First-principles data

[HISS] defect complex of an oxygen vacancy and an added nitrogen atom near the a-HfO2/a-InGa3Zn2O8 heterointerface, 1.0 Å from interface 1 on the amorphous HfO2 side (remark: one site in one model; a metastable level in HSE06; includes a wider rearrangement of the stack; the same calculation in HSE06 missed its lab check): (+3/+2) charge transition level above the VBM of amorphous InGa3Zn2O8 = 3.33 eV, (+2/+1) charge transition level above the VBM of amorphous InGa3Zn2O8 = 3.01 eV, (+1/0) charge transition level above the VBM of amorphous InGa3Zn2O8 = 2.90 eV
[TASK] V_O near the a-Al2O3/a-InGa3Zn2O8 interface, at a depth of 5.0 Å in amorphous InGa3Zn2O8 from interface 2, with 2 Ga and 2 Zn nearest neighbors (remark: one site in one model; the glass itself may hold the carrier; not converged with the cell's size; a lower structure may be missing; the same calculation in HSE06 missed its lab check): (+2/0) charge transition level above the VBM of amorphous InGa3Zn2O8 = 1.93 eV